First-principles data

1. monoclinic potassium tetratitanate (K<sub>2</sub>Ti<sub>4</sub>O<sub>9</sub>) (space group C2/m): BSE on r2SCAN linear dichroism at the O 1s absorption edge 3.34 Mb, redshift of the first oxygen K-edge peak from the conduction band onset by the Bethe-Salpeter equation 1.0 eV
2. monoclinic CuTl<sub>2</sub>AsO<sub>4</sub> (space group P2<sub>1</sub>): BSE on r2SCAN linear dichroism at the O 1s absorption edge 1.81 Mb, redshift of the first oxygen K-edge peak from the conduction band onset by the Bethe-Salpeter equation -0.9 eV